DFT results

rhombohedral Bi2 Mn1 S4 (R-3m) by vdW-DF2 → electron band mass 0.24 mₑ
rhombohedral Al2 Ga3 P5 (R3m) by DFT-LDA → electron band mass 0.35 mₑ
RbScHf2O6 (Amm2), at 5 GPa by r2SCAN meta-GGA (remark: doubtful) → electron band mass 2.08 mₑ
orthorhombic Hf1 O8 Zr3 (Pmmm) by r2SCAN meta-GGA (remark: doubtful) → electron band mass 0.81 mₑ
monoclinic Cs2 Cu1 Na1 O2 (C2/m) by DFT (PBEsol) → electron band mass 0.85 mₑ
tetragonal Ag1 Ca1 Li1 S2 (I-4m2) by DFT (PBEsol) → electron band mass 0.23 mₑ
orthorhombic S1 Se1 Sn2 (Pmn21), +3% equibiaxial strain in (010) by DFT-LDA → electron band mass 0.23 mₑ
tetragonal Mg5 O7 Zn2 (I4/mmm), uniaxial [001] strain of +1.2% by DFT (PBE) → electron band mass 0.30 mₑ
tetragonal aluminum niobate (AlNbO4) (P-4m2), external pressure of 5 GPa by vdW-DF (remark: doubtful) → electron band mass 0.79 mₑ
SrHgPBr (Pmm2) by revPBE+D3(BJ) → electron band mass 0.30 mₑ
GaAlB2N4 (Cm), -2% biaxial strain in the (100) plane by r2SCAN meta-GGA → electron band mass 0.68 mₑ
cubic BaTiO3 (Pm-3m) by DFT (PBEsol) → electron band mass 0.57 mₑ; vs measured: BaTiO3 (phase not stated): electron mass = 10 m_e (smallest effective mass, slightly oxygen-deficient)